Simulation summary

According to DFT (r2SCAN), lithium aluminum selenide (LiAlSe2) (I-42d) has a largest eigenvalue of κ_lat (r2SCAN, phonon BTE, T = 300 K) of 14.95 W/mK. According to hybrid DFT (HSE06), Cu2MgSnSe4 (I-4) has a calculated electronic band gap of 1.0 eV. At the r2SCAN, intrinsic part, bands filled at 300 K level, NbSi (Pnma) shows a spin Hall conductivity σ_SH from the r2SCAN meta-GGA of -66 ħ/e S/cm and a SHC for spin along the spin-current direction (r2SCAN) of 41 ħ/e S/cm. At the r2SCAN+U level, Sm2NiPtO6 (P21/c) shows a thermal-conductivity-weighted median phonon mean free path Λ_50 at 300 K (Boltzmann transport, r2SCAN with Hubbard U) of 51.8 nm, a relative weight of four-phonon processes in the scattering of heat-conducting phonons at 300 K (r2SCAN+U Boltzmann transport) of 6.2 % and a normalised phonon thermal conductivity κ_ph/κ_ph,bulk at grain size d = 50 nm and T = 300 K (r2SCAN+U) of 53.2 %. At the DFT (r2SCAN) level, La2Ag5Cd5 (Pmmm) shows an atomic volume of 23 Å^3/atom. According to r2SCAN+rVV10, Y2Bi2O (C2/m) has a bulk elastic modulus of 58 GPa. As measured, CoSbS (phase not stated) has a thermal conductivity of 9.6 W/(m K) (298 K). At the r2SCAN+rVV10 level, cobalt antimony sulfide (CoSbS) (P213) shows a lattice thermal conductivity along the a axis at 300 K from the Boltzmann transport equation with r2SCAN of 16.38 W/mK, a b-axis lattice thermal conductivity at 300 K from the Boltzmann transport equation with r2SCAN of 16.38 W/mK, a c-axis phonon thermal conductivity κ_ph at T = 300 K (Boltzmann transport equation, r²SCAN meta-GGA) of 16.38 W/mK, a Λ at κ_cum/κ_L = 0.5 (r2SCAN phonon BTE, 300 K) of 94.8 nm, a lattice contribution to the thermal conductivity at 300 K (directional average, single isotope per element, r2SCAN + BTE) of 16.58 W/mK and a relative weight of four-phonon processes in the scattering of heat-conducting phonons at 300 K (r2SCAN Boltzmann transport) of 2.5 %. According to DFT (r2SCAN), KNdO2 (R-3m) has a bulk elastic modulus of 78 GPa.